Calculated properties

r2SCAN+rVV10 gives a (10$\bar{1}$0)-oriented surface of trigonal K$_{2}$Mo$_{3}$S$_{13}$ (#157) (remark: a learned potential puts a cut that couldn't be used 0.07 J/m² lower) a VBM depth below vacuum (semi-local functional) of 4.91 eV and a semilocal EA of 3.48 eV.
r2SCAN gives tetragonal HfOsSnTa (#129) a density ρ of 14.21 g/cm³, a ΔE vs. competing phases of 133 meV atom⁻¹, an E$_{coh}$ of 6.74 eV/atom and a total DOS at the Fermi energy of 0.47 per eV per atom.
r2SCANh gives monoclinic O$_{48}$Sb$_{2}$Sn$_{17}$Ti$_{5}$ (#5) a volume per atom of 11.6 A^3/atom.
r2SCAN+rVV10 gives NbSnB (Cmcm) a magnetization M of 0.00 μB per atom.
the study of adsorption in HSE06 (starting from r2SCAN's structures) gives a (001)-oriented surface of orthorhombic C$_{3}$LuTa$_{2}$ (#71) a HSE06 ΔE$_{ads}$(H) of -0.30 eV.
vdW-DF3-opt2 gives rock-salt PbSe (#225) a calculated band-gap energy of 0.30 eV. Experiment gives it a band gap of 0.26 eV (halite, 298 K).
r2SCAN+U gives tetragonal CaLi$_{2}$O$_{4}$Ti (#121) a magnetization M of 0.00 μB per atom.
r2SCAN predicts that a (21$\bar{3}$7)-oriented surface of rhombohedral Mo$_{2}$ScTc$_{2}$Ti$_{2}$ (#166) has a work function of 3.68 eV.
r2SCAN predicts that V2W3Hg (P4/nmm) (remark: the magnetic order is undecided) has a magnetization M of 0.00 μB per atom.
r2SCAN predicts that rhombohedral Al$_{5}$MgNb$_{2}$Zr$_{2}$ (#166) has an incompressibility of 121 GPa.
r2SCAN predicts that cubic GaGd$_{3}$O (#221) has a formation enthalpy of -1.48 eV/atom.
r2SCAN+rVV10 gives orthorhombic CuLiSnTe$_{2}$ (#62) a magnetization M of 0.00 μB per atom.
HSE06 predicts that orthorhombic I$_{2}$KNaSrTe (#72) has a calculated band-gap energy of 3.53 eV.
r2SCAN gives a (10$\bar{1}$4)-oriented surface of rhombohedral ordered Ga$_{0.75}$Al$_{1.25}$O$_{3}$ (#146) an E$_{surf}$ of 1.79 J m-2.
r2SCAN predicts that a (001)-oriented surface of monoclinic Cs$_{3}$S$_{15}$Sc$_{7}$Zr$_{3}$ (#8) has an E$_{surf}$ of 0.29 J m-2.
HSE06 gives NaBeN (I41/acd) a calculated minimum direct band gap of 2.41 eV.